Calculated properties

Task: estimate the harmonic transition-state theory on rev-vdW-DF2 result for the reaction RuCp2* → Ru(Cp)* + (Cp)* on Ru(10-15) precovered with 11.8 H per nm² (1.69 nm² cell) (remark: this method missed its lab check on clean surfaces' barriers; may be too fast, as any rise to the separated fragments isn't counted).
Answer: log₁₀ of the reaction probability per gas-surface collision at 300 °C, without blocking by the layer 0.0